[DFT (PBE)] RuCoNiSi6 [Imm2], -0.5% biaxial strain parallel to (001): density of states within about 0.2 eV of the Fermi level = 0.370 states/eV per atom, energy relative to the unstrained cell = 0.570 meV/atom, mean in-plane stress, positive in tension = -1.251 GPa